## In adatom on freestanding monolayer 1T-ZrSe2
r2SCAN+rVV10 results
remark: a shallow level, mostly set by the cell's size; depends on the cell's size; such values missed their lab check
transition level above valence band (+1/0): 0.67 eV
transition level below conduction band (+1/0): 0.18 eV
transition level relative to the vacuum level (+1/0): -5.32 eV

## adsorbate-free Mo (110) facet, Si atom (in C2H6FSi; bonded to F and 2 C, and to 2 Mo of the surface) of reacted SiMe3F (split into C2H6FSi (on Mo) and CH3 (on Mo)), coverage 0.89 per nm²
r2SCAN ΔSCF on r2SCAN+rVV10 geometries results
remark: its lab check passed, but had no case like this; other products may be lower
core-level Si 2p3/2 binding energy (from the Fermi level, calibrated to one measured line): 100.58 eV

## 3C-silicon carbide, point defect Pt_Si, 3C polytype, charge -1, spin 3/2, about Td symmetry, nucleus: C with 4 Si at 1.89 Å, 5.66 Å from the atom with the most spin, mean of 12 alike
PBEsol on HSE06 geometries results
isotropic ¹³C hyperfine coupling a: 1.44 MHz
axial ¹³C hyperfine coupling b (A∥ = a + 2b): 0.10 MHz
net spin on the atom (in its Voronoi cell): 0.002 electrons

## atomic Br adsorbed on Sc/Si-terminated ScSi(010) (axes c < a < b)
detailed balance with unit sticking on r2SCAN+rVV10//rev-vdW-DF2 results
remark: the same calculation in rev-vdW-DF2 missed its lab check on binding energies
log10 of the desorption rate constant in s⁻¹ (200 °C): -34.0
log10 of the desorption rate constant in s⁻¹ (300 °C): -25.6
log10 of the desorption rate constant in s⁻¹ (400 °C): -19.8

## amorphous InGaZnO_x (In/Ga/Zn molar ratio 4/1/1), O atom (bonded to 1 In, 1 Ga and 2 Zn; 2.82 Å from the defect) at an O vacancy with one H 3.6 Å away (charge -1; as H on metal; the missing O was bonded to 2 In, 1 Ga and 1 Zn; the metals nearest to the vacant site are Zn at 1.8 Å, In at 1.8 Å, Zn at 2.5 Å, In at 2.7 Å and In at 3.5 Å)
HSE06 on r2SCAN geometries results
remark: such values missed their lab check; a learned potential made the glass; it may ionize in a larger cell; metals trap two of the electrons, and in HSE06 such forms are almost never as stable as charge +1
quadrupole coupling C_Q of ¹⁷O: 3.56 MHz

## interstitially incorporated H2 molecule in amorphous indium-gallium oxide (In:Ga molar ratio of 1:2)
r2SCAN meta-GGA results
remark: a learned potential made the glass; not checked against measurements
standard deviation over sites beside voids of the lowest single-hop barrier (charge 0, H2 moves to another place): 0.49 eV

## amorphous Ga-Zn mixed oxide with a molar Ga-to-Zn ratio of 5:1, O atom (bonded to 2 Ga and 1 Zn; 2.82 Å from the defect) at an O vacancy holding two H (charge 0; as two H on metals; the missing O was bonded to 3 Ga; nearest metals Ga at 1.9 Å, Ga at 2.1 Å, Ga at 2.6 Å, Ga at 3.0 Å and Ga at 3.4 Å)
HSE06 on r2SCAN geometries results
remark: such values missed their lab check; a learned potential made the glass; the sign means little, as η is near 1
quadrupole coupling C_Q of ¹⁷O: 5.63 MHz

## gaseous MoCp(NH2), name: amido(cyclopentadienyl)molybdenum
G0W0@ωB97X-D3(BJ)//ωB97X-D3(BJ) results
remark: not checked against measurements
binding energy of occupied level 13 (counted from the highest, with levels of like energy grouped): 15.7 eV
binding energy of occupied level 14 (counted from the highest, with levels of like energy grouped): 17.5 eV
binding energy of occupied level 15 (counted from the highest, with levels of like energy grouped): 18.0 eV
binding energy of occupied level 16 (counted from the highest, with levels of like energy grouped): 22.5 eV
binding energy of occupied level 17 (counted from the highest, with levels of like energy grouped): 25.2 eV
binding energy of occupied level 18 (counted from the highest, with levels of like energy grouped): 26.8 eV

## additional S atom in a-Ta2N, mean over cells, without zero-point energy
RPBE on rescaled r2SCAN geometries results
remark: not checked against measurements; a most stable site has a host atom moved to another place, and a lower one may have been missed; a learned potential made the glass
solution energy at the most stable site (per atom, from triplet S2 gas): -2.29 eV

## Zn2SnO4 (P4122) with 6.25% W substitution for Zn (1.5×10²¹ cm⁻³), periodic array of neutral dopants, site beside 6 O, at the undoped r2SCAN lattice, site symmetry 2, no spin-orbit coupling
LAK on r2SCAN geometries results
remark: not checked against measurements
magnetic moment per dopant: 3.03 μB
magnetic moment on W: 2.32 μB
magnetic moment on W's neighbors: 0.14 μB

## Ge4SeS3 (No. 2), point defect N_S, an ordered alloy, on the 2i site with 3 Ge neighbours at a mean 2.44 Å
r2SCAN+rVV10 with HSE06 band edges + a polaron self-interaction correction results
remark: may be too deep; this method missed its lab check
transition level above valence band (0/-1): 0.22 eV
transition level below conduction band (0/-1): 1.40 eV

## pristine TiN(100), one impact of a neutral 15 eV Ar atom, incident along the normal, aimed at a point 0.1 Å from the highest Ti atom, on a line that passes 0.10 Å from Ti 0.2 Å below the top and 0.10 Å from N 2.2 Å below the top, slab at 0 K, depths below the host's highest atom, negative above it
r2SCAN molecular dynamics results
remark: one trajectory, not a mean
depth of the projectile (at 59.7 fs): -1.72 Å
depth of the projectile (at 79.3 fs): -2.37 Å
depth of the projectile (at 99 fs): -3.06 Å
depth of the projectile (at 115.8 fs): -3.67 Å
depth of the projectile (at 132.6 fs): -4.27 Å
depth of the projectile (at 152.3 fs): -4.96 Å